Calculated properties

[hybrid DFT (HSE06)] Pb2ZrTiO6 (space group R3m), Al on Ti's site: distance from the Al atom to its nearest neighbour, O (charge +1) = 1.81 Å, displacement of the Al atom from the lattice site (charge +1) = 0.33 Å, distance from the Al atom to its nearest neighbour, O (charge -1) = 1.92 Å, displacement of the Al atom from the lattice site (charge -1) = 0.07 Å
[hybrid DFT (HSE06)] α-stannous oxide, interstitial aluminum (remark: this charge state isn't settled): distance from the Al atom to its nearest neighbour, O (charge +1) = 1.86 Å
[DD-RSH-CAM] cuprite copper(I) oxide, interstitial aluminum (remark: this charge state isn't settled): distance from the Al atom to its nearest neighbour, O (charge +3) = 1.79 Å, distance from the Al atom to its nearest neighbour, O (charge +2) = 1.75 Å, distance from the Al atom to its nearest neighbour, O (charge +1) = 1.74 Å
[hybrid DFT (HSE06)] tungsten(VI) oxide (WO3) (space group P2_1/c), interstitial aluminum (remark: this charge state isn't settled): distance from the Al atom to its nearest neighbour, O (charge +3) = 1.93 Å, distance from the Al atom to its nearest neighbour, O (charge +2) = 1.92 Å
[hybrid DFT (HSE06)] cubic SrTiO3 (space group Pm-3m), Al on Sr's site: distance from the Al atom to its nearest neighbour, O (charge +1) = 1.83 Å, displacement of the Al atom from the lattice site (charge +1) = 1.17 Å
[DFT (r2SCAN)] cubic Y2O3 (space group Ia-3), interstitial Al: distance from the Al atom to its nearest neighbour, O (charge +3) = 1.75 Å
[DFT (r2SCAN)] ferroelectric lithium tantalate (space group R3c), aluminum at the lithium position: distance from the Al atom to its nearest neighbour, O (charge +2) = 1.90 Å, displacement of the Al atom from the lattice site (charge +2) = 0.20 Å
[DD-RSH-CAM] wurtzite ZnO (space group P63mc), Al on Zn's site: distance from the Al atom to its nearest neighbour, O (charge +1) = 1.78 Å, displacement of the Al atom from the lattice site (charge +1) = 0.01 Å